Calculated properties

formula, symmetry, case, functional, remark, result
"freestanding (101)-oriented Hf0.5Zr0.5O2 thin film 8 cation layers thick, cut from the ferroelectric orthorhombic Pca2_1 phase", -, "P along c, Hf and Zr ordered on alternate planes, 3 NH substituted for as many O per 37 Å² on each face", one-shot HSE06 on r²SCAN+rVV10 orbitals and geometries, this method missed its lab check; it may have no barrier to the lower form; sensitive to the arrangement of H; only metastable; the k-mesh can miss a band edge, ionization energy from the bulk VBM at the positive polar surface 5.87 eV; bulk-referenced IP on the negative side of the polarization 7.70 eV
CH3CH2CHC on Al/Sc-terminated Al3Sc(111), -, -, rev-vdW-DF2, -, "shortest interfacial C–Al bond, adsorbate C to surface Al 2.05 Å; shortest interfacial C–Sc bond, adsorbate C to surface Sc 2.23 Å; longest intra-adsorbate C-C bond length 1.53 Å"
an adlayer of NH on Cu(111), -, 0.9 nm² cell, r²SCAN+rVV10//rev-vdW-DF2, "at best metastable in rev-vdW-DF2; lies above a mixture of thinner and denser layers in rev-vdW-DF2; may be far too high, as forms that rebuild the surface were set aside", "E_form per adsorbate (mean, 12.2 nm⁻², reference states NH3(g), H2(g)) 1.62 eV"
clean RuO2(110) surface with an adsorbed Co_6 cluster, -, "most stable cluster geometry obtained, surface reaction not included", PBEsol, the same calculation in r2SCAN+rVV10 missed its lab check; the slab's magnetism may be an artefact, "per-atom dissociation energy of the supported cluster into isolated adatoms 0.70 eV; adatom detachment energy (one atom, final state an isolated adatom) 0.57 eV; formation energy per atom with respect to bulk metal 1.09 eV; cluster binding energy per atom with respect to atoms in vacuum (> 0 if bound) 4.73 eV"
the reaction BH3* → BH2* + H* on Mo(110) precovered with 5.3 Cl per nm², -, 1.12 nm² cell, r²SCAN+rVV10//rev-vdW-DF2, the same calculation in rev-vdW-DF2 missed its lab check on clean surfaces' barriers; any barrier to entering the layer is left out, apparent activation energy relative to the gas-phase reactant -2.27 eV
bare amorphous Al2O3, -, "full inhibitor layer of aniline (bound by aniline → C6H6N* + H*), 1.11 nm² cell, 2.7 molecules per nm²", HSE06-D3(BJ)//r²SCAN+rVV10, r2SCAN+rVV10 missed its lab check on layers' densities and losses; one patch of a glass that a learned potential made, total reaction energy of the layer divided by its number of molecules -1.60 eV; adsorption reaction energy of the weakest-bound molecule in the layer (negative = exothermic) -1.41 eV
clean MgO(100), -, "etch step NF3(g) → F (on 1 Mg) + NF2 (on 3 Mg and 1 O) (NF3 breaking its N-F bond), 1.41 nm² slab model", r²SCAN+rVV10, -, zero-point energy correction to the barrier relative to the adsorbed reactant -0.06 eV; zero-point correction to the barrier measured from the separated reactants -0.03 eV; zero-point vibrational energy (ZPVE) correction to the pre-reaction adsorption energy 0.03 eV; ZPE correction to the reaction energy (separated reactants → product) 0.01 eV
the reaction cyclo[CH(Si)CHCHCHCH]* → (Cp)* + Si* on Si-terminated CoSi2(111), -, -, rev-vdW-DF2, this method missed its lab check, transition-state energy relative to the adsorbed reactant 0.60 eV
IrAl, Pm-3m, "free-standing 3.03 nm thick (111) film, 35 atomic layers, both faces Al-terminated, 300 K, current along [10-1]", PBEsol + non-self-consistent spin-orbit coupling on rescaled r²SCAN geometries, not checked against measurements, ballistic conductance per unit width G/W 11.6 G₀/nm; G_ballistic/A 0.297 ×10¹⁵ S/m²; ballistic conductance per unit area normalised by its bulk value 0.968; σ/σ_bulk in the constant relaxation time approximation with τ = τ_bulk 0.782
the gas-phase dissociative electron attachment e⁻ + Mg(CF3)Cl → MgCl⁻ + CF3, -, -, PBE0-D3(BJ)//ωB97X-D3(BJ), not checked against measurements, thermochemical reaction threshold ΔE(0 K) 1.04 eV
gas-phase dissociative electron attachment e⁻ + Ru(allyl)Br(CO)2 → Ru(allyl)(CO)2⁻ + Br, -, -, r²SCAN-D4//ωB97X-D3(BJ), not checked against measurements, thermochemical reaction threshold ΔE(0 K) 0.94 eV
elemental silver (Ag), Fm-3m, "migration of a substitutional W impurity atom into a neighboring V_Ag, jump vector (0, 0.5, 0.5) in fractional coordinates, jump length 2.9 Å", RPBE, not checked against measurements; sensitive to the k-points; not relaxed in its magnetic state, migration energy Em 0.88 eV
amorphous Si28B24N54C8H10 cell representing SiBCN with 8 at.% H, -, "reaction Si-N + H2 → Si-H + H-N of one molecule with one Si-N bond, at one 1.77 Å bond picked as typical, with the attacked Si bonded to 4 N, and the leaving N to 1 B and 2 Si at angles of 110° and 130° to the bond, with the molecule beside it, before it reacts", r²SCAN+rVV10, the glass is a bond-switching model, distance between the attacked Si and the leaving N 1.77 Å; internuclear distance r between the target silicon and the molecule's hydrogen atom that attacks it 4.95 Å; H–H separation between the attacking and transferring atoms of the molecule 0.75 Å; internuclear distance r from the migrating H to the leaving-group N 3.86 Å
amorphous InGaZnO_x (In/Ga/Zn molar ratio 4/1/1), -, "In atom (bonded to 6 O at 2.09 to 2.27 Å), sample 3, generated by quenching, no defect introduced", r2SCAN, "such values missed their lab check, which had only other elements; a learned potential made the glass", ¹¹⁵In quadrupolar coupling constant C_Q 176 MHz; η (EFG) 0.68
a single Cu adatom on bare GaN(10-10), -, -, HSE06+D3(BJ)//r²SCAN+rVV10, the same calculation in r2SCAN+rVV10 missed its lab check on metal adatoms, adatom binding energy relative to the free atom (negative = bound) -2.144 eV
amorphous In-Ga-Zn oxide (In:Ga:Zn = 1:3:6), -, "In atom (with a share of the trapped electrons; neighbours O at 2.13, 2.14, 2.17 and 2.52 Å; nearest metal Ga at 2.73 Å; 2.66 Å from the defect) at interstitial H (charge -1; as a hydroxyl; nearest metals Ga at 2.4 Å, Zn at 2.6 Å, In at 2.7 Å, In at 2.7 Å and Zn at 3.0 Å)", HSE06 ΔSCF on r²SCAN geometries, "not checked against measurements; a learned potential made the glass; metals trap two of the electrons, and in HSE06 such forms are almost never as stable as charge +1; without the cell's charged background, about 0.2 eV higher per unit of positive charge", ΔBE(In 3d) relative to the In mean in the defect-free film -0.35 eV
4H-SiC, P63mc, "S on Si's site, 4H polytype, charge -2, on the Si site with 4 C at 1.88 to 1.89 Å, atom: C with 3 Si at 1.78 Å, 2.7 Å from the defect", r²SCAN ΔSCF, such values missed their lab check, "C 1s XPS chemical shift vs. the equivalent site in the defect-free crystal -2.59 eV; ΔEB(C 1s) relative to the perfect-crystal C site average -2.62 eV; C 1s BE shift due to initial-state effects, relative to the same lattice site in the pristine bulk -2.31 eV; screening contribution to the C 1s binding-energy shift with respect to the corresponding site in the pristine crystal -0.28 eV"
"bare NiSi(010), in the setting Pnma, whose b is the shortest axis", -, "surface Ni atom (bonded to 4 Si, and to N of the adsorbate; level with the adsorbate-free surface's top heavy atom) beside reacted NF3 (split into N (on Ni and Si) and 3 × F (on Si)), coverage 0.89 per nm²", RPBE ΔSCF on r²SCAN+rVV10 geometries, "its lab check passed, but had no case like this; the thin slab distorts; the surface is metastable, as it has a lower form; other products may be lower", Ni 2p3/2 CLS relative to the substrate component -0.98 eV
reaction between H3PO4 and SiH(OH)(SiH3)2 in aqueous solution giving P(O)(OH)2(OSiH(OH)(SiH3)) and SiH4, -, "un-ionized molecules at 1 M in pure water, without explicit solvation", ωB97M-V/C-PCM//B3LYP-D4, checked against only a few measurements, reaction free energy at 25 °C -107.5 kJ mol⁻¹
the reaction IrCl* → Ir* + Cl* on Si-terminated IrSi(011) (axes b < a < c), -, -, harmonic transition-state theory on RPBE//rev-vdW-DF2, -, "log10 of the rate constant of the forward reaction in s⁻¹ at 200 °C 8.4; log10 of the rate constant of the forward reaction in s⁻¹ at 300 °C 9.1; log10 of the rate constant of the forward reaction in s⁻¹ at 400 °C 9.5; log10 of the reverse rate coefficient in s⁻¹ per surface site at 300 °C, for unit coverages of the reacting species 9.3"
monoclinic HfO2(010) between TiN(001) electrodes with 3.7 more O per nm², -, "O atom (bonded to 1 Al at 1.87 Å, 2 Hf at 2.08 to 2.56 Å and 1 Ti at 2.08 Å; bonded to the added Al; 2.0 Å into the monoclinic HfO2(010) from the electrode's outer plane) at Al on N's site (2.4 Å into the monoclinic HfO2(010) from the electrode's outer plane) in a stack", LAK ΔSCF on r²SCAN geometries, atoms' shifts narrowly missed their lab check; one small model of the interface; includes a wider rearrangement of the stack; atoms move off their sites; the shift's zero is unsure by a few tenths of an eV, binding-energy shift of the O 1s photoelectron line from its mean position in defect-free m-HfO2(010) at 3–5.5 Å from the metal 0.32 eV
aqueous [WF4(OH)(H2O)], -, "octahedral, doublet", B3LYP-D4/C-PCM with no outer waters, -, O–H bond length for the most positively charged H 0.970 Å; ZPE 120.0 kJ mol⁻¹; number of atoms directly bonded to the tungsten atom 6
F⁻ + SiO dissociation channel of isolated SiOF⁻, -, -, ωB97M-V//ωB97X-D3(BJ), not checked against measurements, 0 K dissociation energy 3.14 eV
an isolated pair of neutral O and Si atoms, -, "lowest electronic state found, relative to the separate atoms", scalar-relativistic r²SCAN, not checked against measurements, interatomic potential energy U(r) at r = 0.8 Å 69.47 eV; interatomic potential energy U(r) at r = 0.9 Å 36.15 eV; interatomic potential energy U(r) at r = 1 Å 15.74 eV; interatomic potential energy U(r) at r = 1.1 Å 3.886 eV; interatomic potential energy U(r) at r = 1.2 Å -2.720 eV; interatomic potential energy U(r) at r = 1.3 Å -6.161 eV